AgPtRh (P4/nmm) | DFT (r2SCAN) | interband ε2 (0.5 eV) 149 | interband ε2 (0.75 eV) 91 | interband ε2 (1 eV) 65 | interband ε2 (1.25 eV) 54 | interband ε2 (1.5 eV) 40 | interband ε2 (2 eV) 24
Lu$_2$CBr$_2$ (P$\bar{3}$m1) | r²SCAN+rVV10 | mean Bader basin volume (Lu) 13.5 Å³ | mean Bader basin volume (C) 19.1 Å³ | mean Bader basin volume (Br) 31.9 Å³